Compound & Space group & System & Functional & Remark & Result \\
\hline
Hf-Au-Cu-Al compound Hf₃Au₂CuAl₃ & P31m & neutral V_Al center, cell size N_atoms = 27 & GGA-PBEsol & - & density of states within about 0.4 eV of the Fermi energy 0.495 states/eV per atom \\
Ga₃In₂P₃S₃ & Pm & - & HSE06 hybrid DFT & - & calculated largest gap near E_F 2.167 eV; calculated HOMO-LUMO energy gap ΔE_HL 2.167 eV \\
scandium tin nitride Sc₂SnN & R3̄m & (112̄0) slab, 8.2 Å thick film & r2SCAN meta-GGA & - & nearest-neighbor distance averaged over all atoms 2.358 Å; extent of the slab's atomic coordinates along the surface normal 6.904 Å; min. internuclear distance 2.068 Å \\
Fe₂GeO₅ & Cmcm & - & GGA-PBEsol & - & E_f -1.33 eV per atom \\
tantalum vanadium sulfide TaV₄S₈ & C2/m & - & PET-OMat-S (machine-learned potential) & doubtful: it relaxed to a cell whose proportions differ from the given one's by over 8% & max. Γ phonon freq. (computed cell) 455.2 cm⁻¹; V₅S₈–Ta₅S₈ mixing energy (C2/m endmembers as reference) 11.47 meV atom⁻¹ \\
Nd₂CN₂O₂ & P3̄m1 & - & SevenNet-l3i5 (machine-learned potential) & - & average volume per atom 15.9 A^3/atom \\
Ti-Pd-Sn compound TiPd₂Sn & I4/mmm & (100) slab, 8.5 Å thick film & r2SCAN meta-GGA & - & vacuum work function 4.49 eV \\
potassium iron chromium oxide KFeCr₂O₈ & C2/m & - & r2SCAN meta-GGA & not the ground state & max. atomic spin moment m_s 3.987 μ_B \\
calcium copper arsenide CaCu₂As₂ & Cmme & Co_Cu center (5-fold site), site fraction 1/12 & r2SCAN meta-GGA & - & density of states within about 0.4 eV of the Fermi energy 0.318 states/eV per atom \\
Ga₅InAs₃Sb₃ & Cm & Hg_Ga center (site 4 of 5), x_Hg = 20% & r2SCAN meta-GGA & - & a 22.18 Å; unit-cell edge length b 4.193 Å; lattice parameter c 7.456 Å; doped-site bond distance d_avg, averaged over the 4 nearest neighbours 2.725 Å; ΔV_atom/V_atom 2.525 % \\
AuGa & P63/mmc & (10-10) surface, 10.0 Å film & r2SCAN meta-GGA & - & vacuum work function 4.27 eV \\
Ta-V-Mo compound TaV₄Mo₅ & P4/mmm & - & GGA-PBEsol & - & frequency of the lowest Γ-point optical mode (negative values denote imaginary frequencies) 44.94 cm⁻¹ \\
Pd-Au-Al compound Pd₅AuAl₆ & P2/m & - & optB88-vdW & - & density of states within about 0.4 eV of the Fermi energy 0.276 states/eV per atom \\
iron cobalt silicide Fe₄CoSi & P4/mmm & (110) slab, 7.9 Å thick film & r2SCAN meta-GGA & - & magnetic moment 2.02 Bohr magnetons per atom \\
Pt₄S₃Te₅ & P3m1 & Se_Te center (site 2 of 5), site fraction 1/20 & r²SCAN+rVV10 & - & density of states within about 0.4 eV of the Fermi energy 0.331 states/eV per atom \\
calcium silver fluoride Ca₃Ag₂F₈ & P2/m & (100) slab, 20.0 Å thick film & HSE06 hybrid DFT & doubtful: the cell may not be fully relaxed & valence band maximum below the vacuum level 6.76 eV \\